DFT results

BaO₉Si₃Ti in No. 188, neutral Li interstitial (Liᵢ), 28-atom cell | PBEsol | net spin moment of the cell 1 μB | largest spin moment on one atom 0.464 μB
MoO₁₂W₃ in No. 38, Cl atom occupying an O lattice site (Cl_{O}) (site 4 of 5), 1 in 24 | PBEsol (remark: doubtful) | lattice constant c 8.400 Å | change in volume per atom 5.344 %
(010)-oriented Cl₂Sr surface in No. 58, 10.0 Å film | r2SCAN+D3(BJ) (remark: doubtful: it includes the strain energy of another functional's geometry) | surface energy 0.37 J/m2
BiBr₆Sb in No. 146, ultrathin sheet, 3 layers | optB88-vdW | cleavage energy 0.26 J/m2
BrNTi₂ in No. 187 | MACE-MPA-0 (machine-learned potential) | volume 13.9 Å³/atom
Ru3Cu in P-6m2 | SCAN | density of states within about 0.4 eV of the Fermi level 0.732 states/eV per atom
Ga₄SSeTe₂ in No. 156 | PBEsol+D3(BJ) | theoretical widest gap near the Fermi level 0.436 eV | theoretical gap between filled and empty levels 0.436 eV
(0001)-oriented hexagonal Rb₃Sb surface in No. 194, 5.6 Å film | PW91 (remark: doubtful: it includes the strain energy of another functional's geometry) | surface energy 0.23 J/m2
MoTi, (010)-oriented slab, about 12 Å thick ({110} on the underlying cubic axes), with Ni for the outermost Ti | PBE | work function 4.19 eV
4H-PbI2 in P63mc, sheet, 1 layer | RPBE+D3 | ionization energy 6.25 eV
orthorhombic BiSbSe₃ in No. 62 | r2SCAN+D3(BJ) | theoretical widest gap near the Fermi level 1.091 eV | theoretical gap between filled and empty levels 1.091 eV
In3GaTe4 in Pm, sheet, 3 layers | PBEsol+D3(BJ) | theoretical band gap 0.61 eV
Ce₂S₂Te in No. 164, neutral Te vacancy (V_{Te}), 30-atom cell | PBE | mean outward shift of the defect site's first shell of neighbours 0.231 Å | largest shift of a host atom 0.250 Å
O₇Sc₂Ti₂ in No. 12 | r²SCAN | lattice constant a 6.374 Å | lattice constant b 8.923 Å | lattice constant c 5.182 Å | β of the conventional cell 100.3 °
(112̄0)-oriented BaF₄Sr surface in No. 166, 8.6 Å film | WC (remark: doubtful: it includes the strain energy of another functional's geometry) | surface energy 0.43 J/m2
(110)-oriented AgCo surface in No. 129, 7.7 Å film | PBEsol | net magnetic moment 0.86 μB/atom